| crystal | space group | case | functional | mean transverse strain [%] |
|---|---|---|---|---|
| SnBiSbSe₄ | #160 | uniaxially strained by -2% along [0001] | r²SCAN | 0.639 |
| HfZr3O8 | P-4m2 | -1% uniaxial strain along [110] | PBEsol | 0.215 |
| In₂GaN₂As | #156 | uniaxially strained by -2% along [0001] | PBE | 0.581 |
| Ti₅NbN₆ | #164 | uniaxially strained by +1.5% along [1-100] | r²SCAN | -0.380 |
| Mg₂ZnO₃ | #164 | uniaxially strained by -1.6% along [0001] | r²SCAN | 0.335 |
| Ti₄In₂CN | #164 | uniaxially strained by +1.5% along [11-20] | PBEsol | -0.318 |
| K₃TaNb₂O₉ | #99 | uniaxially strained by +1% along [110] | PBEsol | -0.318 |
| ordered In₀.₅Ga₀.₅Se | #156 | uniaxially strained by -1.5% along [11-20] | rev-vdW-DF2 | 0.371 |
| ZrO2 | P42/nmc | -1.5% uniaxial strain along [001] | PBEsol | 0.172 |
| rutile stannic oxide | - | uniaxially strained by -2% along [001] | PBEsol | 0.748 |
| NaLaTi2O6 | P4/mmm | -2.4% uniaxial strain along [010] | PBEsol | 0.682 |
| Bi₅Sb₃ | #160 | uniaxially strained by -0.8% along [11-20] | r²SCAN | 0.310 |
| MgCdTe2 | P3m1 | +1.5% uniaxial strain along [11-20] | LDA | -0.537 |
| ordered Mg₀.₄Cd₀.₂Zn₀.₄O | #160 | uniaxially strained by -2% along [11-20] | PBE | 0.656 |
| InGaAlN3 | P3m1 | +2.4% uniaxial strain along [11-20] | PBEsol | -0.635 |
| ScFeGe | #189 | uniaxially strained by +0.8% along [0001] | PBE | -0.243 |
| CaC2-type strontium dicarbide | - | uniaxially strained by +1% along [001] | PBE | -0.147 |
| Ga5P3As2 | R3m | -4.5% uniaxial strain along [1-100] | PBE | 1.064 |
| WMo3S7Se | P3m1 | -4.5% uniaxial strain along [1-100] | PBE+D3(BJ) | 0.865 |
| NaFeO₂ (sodium ferrite) | #166 | uniaxially strained by -0.8% along [0001] | LDA | 0.178 |
| Ta5Nb3C8 | R3m | +1.5% uniaxial strain along [0001] | PBE | -0.387 |
| BaTi₂Sb₂S | #123 | uniaxially strained by +0.8% along [001] | PBEsol | -0.155 |
| K₂As₂SnS₆ | #147 | uniaxially strained by +0.75% along [11-20] | PBEsol | -0.228 |
| Ti₅Al₂C₃ MAX phase | - | uniaxially strained by +1% along [0001] | PBE | -0.155 |
| tetragonal lithium indate | - | uniaxially strained by +2% along [001] | PBEsol | -0.425 |
| 21R-carborundum | - | uniaxially strained by +4.5% along [0001] | PBEsol | -0.337 |
| AgCu5Cl6 | P3m1 | +0.75% uniaxial strain along [11-20] | LDA | -0.303 |
| Al₂O₃ (aluminium oxide) | #160 | uniaxially strained by +0.75% along [11-20] | PBE | -0.249 |
| Cu2O | R-3m | +1.2% uniaxial strain along [1-100] | PBEsol | -0.583 |
| ordered BaZr₀.₅Ti₀.₅O₃ | #123 | uniaxially strained by -1% along [001] | r²SCAN | 0.234 |
| FePtNi₆ | #123 | uniaxially strained by +0.75% along [001] | PBE | -0.268 |
| ordered Ge₀.₆₂₅Si₀.₃₇₅ | #156 | uniaxially strained by +3.6% along [1-100] | PBEsol | -0.658 |